Computed values

r²SCAN predicts that the (10-10) face of BaY3Ru (P6_3/mmc) (13.4 Å thick film) has a surface energy of 0.6 J/m².
r2SCAN+rVV10 gives AgCu4 (C2/m) a density of states within about 0.4 eV of the Fermi level of 0.269 states/eV per atom.
r²SCAN gives La3PbC (R-3m) a density of states within about 0.4 eV of the Fermi level of 0.523 states/eV per atom.
vdW-DF gives Cd substituting for Zn in ZnGeO3 (Pnma) (1 in 8) (remark: doubtful: it includes the strain energy of another functional's geometry) a substitution energy of 1.1 eV.
LDA gives neutral lanthanum on the magnesium site (LaMg) in MgLaCuGa (F-43m) (32 atoms per supercell) a density of states within about 0.4 eV of the Fermi level of 0.476 states/eV per atom.
EV93 predicts that the (111) surface of EuTl3 (Pm-3m) (8.2 Å film) has a work function of 2.9 eV.
HSE06 predicts that a substitutional germanium impurity at the aluminum site (GeAl) in LiHfPtAl (F-43m) (sublattice concentration 1/8) has a calculated widest gap near the Fermi level of 1.769 eV and a calculated gap between filled and empty levels of 0.000 eV.
PBEsol predicts that a neutral vacant aluminum site (VAl) (site 1 of 3) in In4Al3Sb7 (Cm) (42 atoms per supercell) has a calculated widest gap near the Fermi level of 0.305 eV and a calculated gap between filled and empty levels of 0.000 eV.
r²SCAN gives MnPdNiGa (I-4m2) a lattice constant a of 3.924 Å and a lattice constant c of 6.926 Å.
SevenNet-l3i5 (machine-learned potential) predicts that SnPb2Ge2Si (Cm) (remark: doubtful: it relaxed to a cell whose proportions differ from the given one's by over 8%) has a volume of 31 Å³ per atom.
r2SCAN+D4 gives a neutral vacant phosphorus site (VP) (site 1 of 2) in P2S7 (P-1) (36-site supercell, μ_P at the P-rich limit) (remark: doubtful: it includes the strain energy of another functional's geometry) a defect formation energy of 2.0 eV.
HSE06 predicts that a substitutional iron impurity at the manganese site (Fe_Mn) in V2MoMn (Fm-3m) (sublattice concentration 1/8) has a substitution energy of -0.5 eV.
HSE06 predicts that a substitutional calcium impurity at the tin site (CaSn) in orthorhombic SnS (Pnma) (sublattice concentration 1/16) has a lattice constant a of 11.43 Å, a lattice constant b of 3.984 Å, a lattice constant c of 4.415 Å, a mean distance from the doped site to its 3 nearest neighbours of 2.793 Å and a change in volume per atom of -0.806 %.
PET-MAD-S 1.6 (machine-learned potential) gives Al4Se5S (Cm) a bulk modulus of 33 GPa.
r²SCAN predicts that a substitutional nickel impurity at the zinc site (NiZn) in ZnO (F-43m) (sublattice concentration 1/27) (remark: doubtful: the run may have ended in a false, metastable or unconverged electronic or spin state) has a substitution energy of 2.2 eV.
HSE06 predicts that a substitutional osmium impurity at the iron site (OsFe) in TiFeO4 (I-4m2) (sublattice concentration 1/5) (remark: doubtful) has a net spin moment of the cell of 16 μB and a largest spin moment on one atom of 3.958 μB.
HISS predicts that the (0 0 1) face of Pt5Ni7 (C2/m) (11.0 Å thick film) (remark: doubtful: the cells may be in different spin or electronic states, so their differences needn't come from the stated change) has a net moment of 0.8 μB per atom.
BEEF-vdW gives the (1 0 0) face of Cs2PdH4 (P4_2/mnm) (6.1 Å thick film) an ionization potential of 4.2 eV.
HSE06 gives the (0 1 0) face of IrBiP (P2_1/c) (9.4 Å thick film) a calculated band gap of 0.0 eV.
AM05 predicts that Sc4P3Se (Pm-3m) has a density of states within about 0.4 eV of the Fermi level of 0.242 states/eV per atom.
r2SCAN+D3(BJ)-ATM predicts that the (100) surface of Ag2CuInS4 (I-4) (14.0 Å film) has a density of states within about 0.2 eV of the Fermi level of 0.536 states/eV per atom.
HISS predicts that the (1 1 0) face of Fe4Pt5Ni (P4/mmm) (7.6 Å thick film) has a calculated band gap of 0.0 eV.
rVV10 gives Ga2TeSe4 (C2/m) a bulk modulus of 23 GPa.
HSE06+D3(BJ) gives an atomically thin sheet of Pt2STe3 (C2/m) (1 ML) an ionization potential of 5.0 eV.
PBEsol predicts that Ba2SrCaS4 (P2/m) (remark: doubtful) has a mean electron mass of 0.42 electron masses.
HSE06 predicts that a substitutional lanthanum impurity at the strontium site (LaSr) in SrNbNO2 (P4mm) (sublattice concentration 1/8) (remark: doubtful: it includes the strain energy of another functional's geometry) has a substitution energy of -0.6 eV.
TASK gives the (10-10) surface of LuIrAl (P-62m) (17.9 Å film) a density of states within about 0.2 eV of the Fermi level of 0.541 states/eV per atom.
HISS gives the (1 1 0) face of Ba5AuAg4 (P4/mmm) (8.5 Å thick film) (remark: doubtful: it includes the strain energy of another functional's geometry) a surface energy of 0.4 J/m².
PBEsol gives a substitutional selenium impurity at the tellurium site (SeTe) in a sheet of WTe2 (with 12.5% selenium) (remark: doubtful) an electron affinity of 3.6 eV.
r²SCAN gives the (1 0 0) face of Mg2Ag2In (P4/mbm) (3.8 Å thick film) (remark: doubtful) a density of states within about 0.2 eV of the Fermi level of 0.462 states/eV per atom.
HSE06 gives the (10-10) face of LaCu3Ge2 (P6_3/mmc) (10.6 Å thick film) a work function of 4.3 eV.
PBEsol predicts that the (11-20) face of NaCuBrI (P3m1) (4.3 Å thick film) has a calculated band gap of 2.4 eV.